DFT results

According to r2SCAN+rVV10, ordered Cs$_{0.5}$Rb$_{0.5}$BeBr$_3$ (C2/c) has a distance between the nearest beryllium and bromine atoms of 2.07 Å, a distance between the nearest rubidium and bromine atoms of 3.37 Å and a distance between the nearest cesium and bromine atoms of 3.67 Å.
According to r2SCAN, BaMgIn$_3$ (I4mm) has a density of states at the Fermi level of 0.38 per eV per atom.
At the r2SCAN level, PdAlO2 (P63/mmc) shows a bulk modulus B of 207 GPa.
At the r2SCAN level, Sc$_2$HfPd$_3$ (Cmmm) shows a real part of the relative permittivity at 633 nm of -5.3 and an imaginary part of the dielectric constant at a wavelength of 633 nm of 7.0.
According to r2SCAN, CoRh$_2$Pt$_5$ (Fmmm) has a formation energy per atom of -0.06 eV/atom.
According to r2SCAN, the 119Sn Mössbauer parameters of Sr$_2$NiRh$_3$Sn$_4$ (P$\bar{4}$m2) has a mean IS (vs. CaSnO$_3$ or SnO$_2$) of 1.74 mm/s.
At the r2SCAN level, spinel CdSc$_2$S$_4$ shows an electron effective mass of 0.33 m₀.
According to r2SCAN, Th4AmO10 (I4/mmm) has a number of electrons in occupied 5f states per Am atom of 5.9, an americium 5f band centre (filled states only, Fermi level at zero) of -1.31 eV, a number of electrons in occupied 2p states per O atom of 4.7 and an oxygen 2p band centre (filled states only, Fermi level at zero) of -2.59 eV.
According to r2SCAN, Y$_2$RhAl$_3$ (P6$_3$/mmc) has a L* of 78, a CIELAB a* (+ red, − green) of -4, a CIE b* of 10 and a C*$_{ab}$ of 11.
At the r2SCAN level, CuCrTaS$_4$ (Imma) shows an electric field gradient (EFG) V$_{zz}$ at copper nuclei of 1.13 ×10²¹ V/m², a quadrupole asymmetry parameter for copper of 0.74, a size of the Cu NMR quadrupolar coupling C$_Q$ of 6.03 MHz, a highest-frequency Cu NQR line of 3.28 MHz, an electric field gradient (EFG) V$_{zz}$ at chromium nuclei of -1.62 ×10²¹ V/m² and a quadrupole asymmetry parameter for chromium of 0.77.
At the r2SCAN level, La2Pd3Zn4Sn (P-4m2) shows an interband part of Im ε(ω) at a photon energy of 0.5 eV of 84, an interband part of Im ε(ω) at a photon energy of 0.75 eV of 53, an interband part of Im ε(ω) at a photon energy of 1 eV of 32, an interband part of Im ε(ω) at a photon energy of 1.25 eV of 25, an interband part of Im ε(ω) at a photon energy of 1.5 eV of 23 and an interband part of Im ε(ω) at a photon energy of 2 eV of 15.
At the r2SCAN+rVV10 level, Na$_3$Bi$_2$CrSe$_6$ (C2/m) shows a mean local plus induced spin moment per Cr atom of 3 μB.
At the r2SCAN+rVV10 level, CsFe$_2$Se$_3$ (Cmcm) shows a G-modulus of 12.6 GPa, a Young's modulus of 31.4 GPa, a Poisson's ratio ν of 0.24, a density of 4.85 g/cm³, an incompressibility K of 18.9 GPa and a universal elastic anisotropy index of 1.6.
According to r2SCAN, W$_2$N$_3$ (ditungsten trinitride) (P3$_1$) has a density of states at the Fermi energy including spin-orbit interaction of 0.03 per eV per atom and a cohesive energy with SOC of 6.45 eV/atom.
At the r2SCAN level, HfTaIr$_2$ (P4/mmm) shows an average interband contribution to Im(ε) in the 800–2500 nm range of 20.
According to r2SCAN+rVV10, AuI (gold(I) iodide) (Cmme) has an electron effective mass m$_e$* along the c direction of 0.31 m₀, an electron effective mass along a of 0.40 m₀ and an electron effective mass along [010] of 1.0 m₀.